First-principles data

Rb₂Ag₂SeTe (P-6m2); MACE-MPA-0 (machine-learned potential); heat of formation: -0.7 eV per atom
GaAl3SeTe5 (Pm); SCAN+rVV10 (remark: doubtful: it includes the strain energy of another functional's geometry); heat of formation: -0.4 eV per atom
MgGeZn2S4 (Pmm2); DFT (r2SCAN); heat of formation: -0.8 eV per atom
Y3InS6 (R3); DFT (PBEsol); heat of formation: -1.7 eV per atom
Zr₅TiO₆ (P-6); DFT (r2SCAN); heat of formation: -2.9 eV per atom
TaCuAl (I4mm); DFT (PBEsol); heat of formation: -0.2 eV per atom
TiSe₂Cl₂ (P-1); PET-OMAD-S+D3(BJ) (machine-learned potential); heat of formation: -1.1 eV per atom
MnNi₃Ga₂ (P-3m1); r²SCAN+rVV10; heat of formation: -0.4 eV per atom
HfZn₇ (Fm-3m); PET-OMat-S (machine-learned potential); heat of formation: 0.0 eV per atom
calcium silicon nitride (I-42d); RPA@r²SCAN; heat of formation: -1.3 eV per atom
Zr₄Ni₄AlGaSb₂ (I-4); PET-OMat-S (machine-learned potential); heat of formation: -0.7 eV per atom
Sr₂ZnSeO₆ (Fm-3m); DFT (PBEsol); heat of formation: -1.9 eV per atom
YPtAu₂ (P4/mmm); TM; heat of formation: -0.6 eV per atom
CaIrN (P4₂/mmc); DFT (r2SCAN); heat of formation: -0.7 eV per atom
CuBSe2 (C2/m); DFT (PBEsol); heat of formation: -0.1 eV per atom
MgZr₃N (Pm-3m); DFT (r2SCAN); heat of formation: -0.8 eV per atom